According to DFT-PBEsol, the band of the Si-O stretch of O bonded to Hf and Si (mixed with the Si-O stretch of OH bonded to Si; the higher in wavenumber of 2 such; one mode per cell) at the reacting site after the step O-H* + O-Hf(C5H5)(NMe2)2* → (O)2Hf(C5H5)(NMe2)* + HNMe2 (earlier: HfCp(NMe2)3 binds at O-H and loses NMe2 as HNMe2) on a-SiO2 (4.1 OH/nm²) (A_cell = 1.5 nm²) (remark: not checked against measurements; one small patch, and a learned potential made the glass; the product may have lower forms) has an infrared intensity per cell for polarization perpendicular to the surface of 410 km/mol. According to r²SCAN+rVV10, the band of the rock of SH2 bonded to Zn (mixed with the wag of SH2 bonded to Zn; 2 modes per cell) at the reacting site after the step S-H* + SiMe3(NMe2) → S-SiMe3* + HNMe2 on zinc-blende ZnS(110), with one H2S for each top Zn, a third of them split into SH and H (1.2 nm² cell) (remark: not checked against measurements; the product may have lower forms) has an infrared intensity per cell for polarization perpendicular to the surface of 0.4 km/mol. At the DFT-PBEsol level, the band of the bend of OH bonded to two Al (one mode per cell) at the reacting site after the step O-MoCl4* + H2O → O-MoCl3(OH)* + HCl (earlier: MoCl5 binds at O-H and loses Cl as HCl) on hydroxylated α-Al2O3(0001) slab bearing 15.3 bridging OH per square nanometer of surface (A_cell = 1.4 nm²) (remark: not checked against measurements; the product may have lower forms) shows an infrared intensity per cell for polarization perpendicular to the surface of 5.6 km/mol. At the DFT-PBEsol level, the band of the umbrella of CH3 bonded to Si (3 modes per cell) at the reacting site after the step N-H* + SiMe3(NMe2) → N-SiMe3* + HNMe2 on amorphous Si3N4 with 4.3 NH2 and 4.3 NH per nm² (1.2 nm² cell) (remark: not checked against measurements; one small patch, and a learned potential made the glass; the product may have lower forms) shows an infrared intensity per cell for polarization perpendicular to the surface of 18 km/mol. According to DFT-PBEsol, the band of the O-H stretch of OH bonded to Si (3 modes per cell) at the reacting site after the step O-H* + HfCl4 → O-HfCl3* + HCl on fully OH-passivated Si(111) (one group on each first-layer atom) (A_cell = 1.2 nm²) (remark: not checked against measurements; an idealized termination; the product may have lower forms; rough, from few k-points) has an IR intensity per cell summed over both in-plane directions of 220 km/mol. At the DFT-PBEsol level, the band of the bend of OH bonded to Si (the higher in wavenumber of 2 such; one mode per cell) at the reacting site after the step O-H* + SiMe3(NMe2) → O-SiMe3* + HNMe2 on 4H-SiC(0001):OH (1 OH per top Si) (A_cell = 1.0 nm²) (remark: not checked against measurements; an idealized termination; the product may have lower forms; rough, from few k-points) shows an IR intensity per cell summed over both in-plane directions of 140 km/mol. According to DFT-PBEsol, the band of the antisymmetric deformation of CH3 bonded to Al (2 modes per cell) at the reacting site before the step Cl* + AlMe2* → AlMe2Cl (earlier: AlMe2Cl monomer dissociates at its bond to Cl) on bare Ir(111) surface (A_cell = 1.0 nm²) (remark: not checked against measurements) has an infrared intensity per cell for polarization perpendicular to the surface of 0.1 km/mol. According to rev-vdW-DF2, the band of the bend of OH bonded to two Zn (the higher in wavenumber of 2 such; one mode per cell) at the reacting site after the step O-H* + O-AlMe2* → (O)2AlMe* + CH4 (earlier: AlMe3 monomer binds at O-H and loses Me as CH4) on a-InGaZnO4 (6.9 OH/nm²) (A_cell = 1.2 nm²) (remark: not checked against measurements; one small patch, and a learned potential made the glass; the product may have lower forms) has an infrared intensity per cell for polarization perpendicular to the surface of 4.8 km/mol.